DFT results

## MnTiNbAu (P4mm, No. 99)
PET-OMat-S (machine-learned potential) results
lowest zone-centre optic mode frequency (negative when imaginary): 104.9 cm-1

## K₃Ta₂BiO₉ (P-3m1, No. 164)
DFT-PBEsol results
lowest zone-centre optic mode frequency (negative when imaginary): 130.3 cm-1
mean clamped-ion dielectric constant: 5.534
isotropically averaged refractive index n(λ → ∞): 2.352

## RbIn₄I₅ (I4/m, No. 87), +0.75% biaxial strain parallel to (001)
DFT-PBEsol results
lowest zone-centre optic mode frequency (negative when imaginary): 20.63 cm-1

## Cs₂HgTe (Fm-3m, No. 225)
DFT-r2SCAN results
lowest zone-centre optic mode frequency (negative when imaginary): 31.10 cm-1

## CrCo2 (Immm)
DFT-PBEsol results
lowest zone-centre optic mode frequency (negative when imaginary): 180.9 cm-1

## Sc₂CH₂ (P-3m1, No. 164), +1% biaxial strain in (0001), no Poisson relaxation
PET-OMat-S (machine-learned potential) results
lowest zone-centre optic mode frequency (negative when imaginary): 193.3 cm-1

## NbMoCN (R3m), on the lattice of NbZrCN
DFT-r2SCAN results
lowest zone-centre optic mode frequency (negative when imaginary): 121.7 cm-1

## Pd2InGa (P4/mmm)
DFT-PBEsol results
lowest zone-centre optic mode frequency (negative when imaginary): 78.46 cm-1
ρab (phonon-limited, 300 K): 17.66 μΩ·cm
ρph(300 K) along c: 18.91 μΩ·cm
λe-ph: 0.765
electron mean free path at 300 K: 5.445 nm

## ordered In₀.₇₅Al₀.₂₅P (R3m, No. 160), lattice parameters set to In₃AlAs₄ values
PET-MAD-S 1.6 (machine-learned potential) results
lowest zone-centre optic mode frequency (negative when imaginary): 49.65 cm-1

## Ag₂Ga₂STe₃ (C2, No. 5), under 1.5 GPa
DFT-PBEsol results
lowest zone-centre optic mode frequency (negative when imaginary): 21.37 cm-1

## RhAg₅ (P4/mmm, No. 123)
SevenNet-l3i5 (machine-learned potential) results
lowest zone-centre optic mode frequency (negative when imaginary): 51.37 cm-1

## CdI2-type nickel(IV) oxide, strained +3% in shear between [11-20] and [0001]
rVV10 results
remark: doubtful: it relaxed to a cell whose proportions differ from the given one's by over 8%
lowest zone-centre optic mode frequency (negative when imaginary): 471.2 cm-1

## Sr₂Ca₂IBr₇ (Cm, No. 8)
PET-OMat-S+D3(BJ) (machine-learned potential) results
lowest zone-centre optic mode frequency (negative when imaginary): 25.69 cm-1

## SrAgIn₂Ge (I4mm, No. 107)
DFT-HSE06 results
lowest zone-centre optic mode frequency (negative when imaginary): 66.17 cm-1

## YScGa₂N₄ (P4mm, No. 99)
DFT-HSE06 results
lowest zone-centre optic mode frequency (negative when imaginary): -243.1 cm-1

## TiFeIrZn (F-43m, No. 216)
DFT (LDA) results
lowest zone-centre optic mode frequency (negative when imaginary): 181.3 cm-1

## ordered AlP₀.₈As₀.₂ (Imm2, No. 44)
GFN1-xTB (tight binding) results
lowest zone-centre optic mode frequency (negative when imaginary): 74.97 cm-1

## ScNb2Mn3 (P4/mmm), at 4 GPa
DFT-PBEsol results
lowest zone-centre optic mode frequency (negative when imaginary): 86.27 cm-1

## Hf6N2O (P-31m), at 2.5 GPa
DFT-HSE06 results
lowest zone-centre optic mode frequency (negative when imaginary): 107.4 cm-1

## Ge₉C (R3m, No. 160), ε_[0001] = -0.8%, uniaxial
PET-OMAD-S (machine-learned potential) results
lowest zone-centre optic mode frequency (negative when imaginary): 43.51 cm-1

## cubic antiperovskite Ca₃AuN, ε_[001] = -1.2%, uniaxial
optB88-vdW results
lowest zone-centre optic mode frequency (negative when imaginary): 74.06 cm-1

## niobium(IV) sulfide (NbS₂) (R3m, No. 160), lattice parameters set to NbSe₂ values
r2SCAN+D3(BJ) results
lowest zone-centre optic mode frequency (negative when imaginary): 192.8 cm-1

## TeSe₃O (P1, No. 1), -1% biaxial strain parallel to (010)
MACE-MPA-0 (machine-learned potential) results
lowest zone-centre optic mode frequency (negative when imaginary): 26.11 cm-1

## Pt₇Au (Fm-3m, No. 225)
DFT-PBEsol results
lowest zone-centre optic mode frequency (negative when imaginary): 83.14 cm-1
λe-ph: 0.429
electron mean free path at 300 K: 6.122 nm

## Fr₂Rb₆Te₃Se (Fmm2, No. 42)
DFT-PBEsol results
lowest zone-centre optic mode frequency (negative when imaginary): 30.91 cm-1
mean clamped-ion dielectric constant: 3.655
isotropically averaged refractive index n(λ → ∞): 1.912

## strontium monoaluminate (SrAl₂O₄) (C2, No. 5), +1.5% biaxial strain parallel to (010)
DFT-r2SCAN results
lowest zone-centre optic mode frequency (negative when imaginary): 77.63 cm-1
mean clamped-ion dielectric constant: 2.742
isotropically averaged refractive index n(λ → ∞): 1.656
experiment: unstrained SrAl2O4 (P21): refractive index 1.649 (at 589 nm, least principal value)

## Zr₂Pt₃In₂ (R-3m, No. 166)
SevenNet-l3i5 (machine-learned potential) results
lowest zone-centre optic mode frequency (negative when imaginary): 32.78 cm-1

## RbZnP (P6₃/mmc, No. 194)
DFT-r2SCAN results
lowest zone-centre optic mode frequency (negative when imaginary): 56.22 cm-1

## HfTiNbN3 (I4mm), at 3 GPa
DFT-PBEsol results
lowest zone-centre optic mode frequency (negative when imaginary): 133.7 cm-1

## CsSiS₃ (P-1, No. 2), lattice parameters set to CsSiSe₃ values
DFT-HSE06 results
lowest zone-centre optic mode frequency (negative when imaginary): 24.39 cm-1

## WRuNi₂ (I-4m2, No. 119)
DFT-PBEsol results
lowest zone-centre optic mode frequency (negative when imaginary): 150.6 cm-1
ρab (phonon-limited, 300 K): 22.87 μΩ·cm
ρph(300 K) along c: 16.69 μΩ·cm
λe-ph: 0.326
electron mean free path at 300 K: 5.734 nm

## MgIr2Ga (P4/mmm), +1.5% biaxial strain in the (100) plane, other dimensions held
DFT-r2SCAN results
lowest zone-centre optic mode frequency (negative when imaginary): 86.45 cm-1